DFT results

monoclinic Ga<sub>2</sub>Na<sub>2</sub>S<sub>2</sub>TeSe [Pm] by HSE06 hybrid DFT -> theoretical VBM–CBM gap 1.11 eV
orthorhombic Bi<sub>2</sub>CaS<sub>4</sub> [Cmcm] by HSE06 hybrid DFT -> theoretical VBM–CBM gap 1.67 eV
Cs4K3RbTe4 [P-43m] by evGW@r²SCAN -> theoretical VBM–CBM gap 3.69 eV
CdHOBr [P63mc] by DD-PBE0 -> theoretical VBM–CBM gap 3.67 eV
rhombohedral NbAg<sub>3</sub>SeTe<sub>3</sub> [R3m] by HSE06 hybrid DFT -> theoretical VBM–CBM gap 0.59 eV
tetragonal ScMgNO [P4/mmm] by r2SCAN meta-GGA -> theoretical VBM–CBM gap 1.27 eV
MoAs2 [P63/mmc] by HSE06 hybrid DFT -> theoretical VBM–CBM gap 0.00 eV; vs measured: MoAs2 (C2/m): band gap = 0 eV (a metal, no gap)
tetragonal Nb<sub>2</sub>LaBaO<sub>6</sub> [P4/mmm] by PBEsol+DMFT -> theoretical VBM–CBM gap 0.00 eV
tetragonal Sc<sub>2</sub>Sr<sub>3</sub>O<sub>6</sub> [I4/mmm], biaxial ε<sub>∥</sub> = +2.4%, (001) plane by HSE06 hybrid DFT -> theoretical VBM–CBM gap 4.13 eV
tetragonal CaAgSbO<sub>4</sub> [I-4] by HISS (remark: doubtful: it relaxed to a cell whose proportions differ from the given one's by over 8%) -> theoretical VBM–CBM gap 3.81 eV
tetragonal Sc<sub>2</sub>Ge [P4/nmm] by r2SCAN meta-GGA -> theoretical VBM–CBM gap 0.00 eV
hexagonal PtBaTe [P6<sub>3</sub>/mmc] by HSEsol -> theoretical VBM–CBM gap 0.00 eV
orthorhombic MgB<sub>2</sub>C<sub>2</sub> [Pnnm], pressure: 5 GPa by DFT-LDA -> theoretical VBM–CBM gap 1.22 eV
AgInGeTe2S2 [C2] by HSE06 hybrid DFT -> theoretical VBM–CBM gap 1.64 eV
tetragonal trinickel silicide (Ni<sub>3</sub>Si) [I4/mmm], in the unit cell of Ni<sub>3</sub>Ge by r²SCAN+rVV10 -> theoretical VBM–CBM gap 0.00 eV; vs measured: unstrained Ni3Si (Pm-3m): band gap = 0 eV (metallic, no gap)
trigonal ZrAgKF<sub>6</sub> [P312], pressure: 20 GPa by HSE06 hybrid DFT -> theoretical VBM–CBM gap 4.29 eV